Calculated properties

r²SCAN+D3(BJ)-ATM run on monoclinic Hf1 S3 (P2_1/m), lanthanum-on-hafnium substitution, 1/8 substitution finished: net μ_spin per cell = 1 μ_B, maximum local spin moment = 0.079 μ_B
DFT (PBEsol) run on hexagonal Fr1 Po2 Y1 (P6_3/mmc), neutral polonium vacancy, simulation box of 32 atoms (remark: doubtful: the moment doesn't fit the electron count, so bands are partly filled on this k-mesh) finished: net μ_spin per cell = 1.091 μ_B, maximum local spin moment = 0.096 μ_B
r2SCAN meta-GGA run on triclinic B2 Co2 O5 (P-1), cadmium-on-cobalt substitution (site 2 of 2), 1/8 substitution finished: net μ_spin per cell = 21 μ_B, maximum local spin moment = 2.663 μ_B
WC run on tetragonal Cl1 Na3 O4 W1 (P4/nmm), phosphorus-on-oxygen substitution, 1/16 substitution finished: net μ_spin per cell = 1 μ_B, maximum local spin moment = 0.742 μ_B
HSE06 hybrid DFT run on Mn4AlSnC2 (P-6m2), neutral Al vacancy, 32-atom cell (remark: not the ground state; doubtful) finished: net μ_spin per cell = 49.23 μ_B
EV93 run on triclinic B1 Ga4 In1 P6 (P1), neutral phosphorus vacancy (site 4 of 6), simulation box of 24 atoms (remark: doubtful) finished: net μ_spin per cell = 0.440 μ_B, maximum local spin moment = 0.054 μ_B
r2SCAN meta-GGA run on CdGeO3 perovskite (Pnma), Ga substituting for Ge, 1 in 8 (remark: doubtful: the moment doesn't fit the electron count, so bands are partly filled on this k-mesh) finished: net μ_spin per cell = 0.628 μ_B, maximum local spin moment = 0.035 μ_B
r2SCAN meta-GGA run on orthorhombic Be1 O4 Zn3 (Pmn2_1), silver-on-zinc substitution (site 1 of 2), 1/12 substitution finished: net μ_spin per cell = 1 μ_B, maximum local spin moment = 0.325 μ_B
r2SCAN meta-GGA run on trigonal Al1 Co1 Rh1 Ru1 (P3m1), neutral aluminum on the rhodium site, simulation box of 36 atoms (remark: doubtful) finished: net μ_spin per cell = 25.18 μ_B
PBEsol+SOC run on ZnGeO3 ilmenite, cobalt-on-germanium substitution, 1/8 substitution finished: net μ_spin per cell = 0.983 μ_B, maximum local spin moment = 0.710 μ_B, largest single-atom μ_orb (magnitude) = 0.012 μ_B
vdW-DF-cx run on CsPH (P1), neutral H vacancy (3-fold site), 36-atom cell finished: net μ_spin per cell = 1 μ_B, maximum local spin moment = 0.457 μ_B
DFT (PBEsol) run on scheelite-type CaMoO4 (I41/a), Fe substituting for Ca, 1 in 4 finished: net μ_spin per cell = 4 μ_B, maximum local spin moment = 3.568 μ_B
DFT (PBEsol) run on rhombohedral Cl6 In2 K1 La1 (R3), neutral chlorine vacancy (site 1 of 2), simulation box of 30 atoms finished: net μ_spin per cell = 1 μ_B, maximum local spin moment = 0.159 μ_B
r2SCAN meta-GGA run on stannite Cu2CdSnS4, chromium-on-cadmium substitution, 1/4 substitution finished: net μ_spin per cell = 4.003 μ_B, maximum local spin moment = 3.703 μ_B
DFT (PBEsol) run on tetragonal Cr1 F3 O1 (P4_1), manganese-on-chromium substitution, 1/8 substitution finished: net μ_spin per cell = 9 μ_B, maximum local spin moment = 1.506 μ_B
DFT (PBEsol) run on rhombohedral ordered In0.375Al0.625P (R3m), neutral native aluminum interstitial, simulation box of 48 atoms (remark: doubtful) finished: net μ_spin per cell = 0.087 μ_B, maximum local spin moment = 0.002 μ_B